Formula & Space group & System & Theory & Remark & Isotropic ¹⁷O hyperfine coupling a [MHz] & Axial ¹⁷O hyperfine coupling b (A∥ = a + 2b) [MHz] \\
\hline
ordered Hf$_{0.5}$Zr$_{0.5}$O$_2$ & Pc, No. 7 & titanium incorporated on the hafnium sublattice next to aluminum incorporated on the zirconium sublattice, polar orthorhombic phase, Hf and Zr in alternate (001) planes, charge -2, spin 1/2, about C1 symmetry, nucleus: O with 1 Ti at 2.03 Å, 1 Zr at 2.06 Å and 1 Hf at 2.11 Å, 2.03 Å from the atom with the most spin & r2SCAN on HSE06 geometries & in a test radical the isotropic part was over 25% off the all-electron value & 2.96 & -1.63 \\